Simulation summary

compound	space group	theory	result
Tb2SiI2	P-3m1	r2SCAN+rVV10	hole mass (in the ab plane) 0.62 m_e; hole mass (along c) 8.6 m_e
PbBiO2At	I4mm	DFT (r2SCAN)	hole mass (in the ab plane) 0.41 m_e
Ca2MgMnSe4	P2/m	DFT (r2SCAN)	hole mass (along b) 0.56 m_e; hole mass (at 10° from [101]) 2.9 m_e; hole mass (at 10° from [10−1]) 7.4 m_e
HfZr2Ni4Sb4	I-42m	DFT (r2SCAN)	hole mass (in the ab plane) 0.58 m_e; hole mass (along c) 3.6 m_e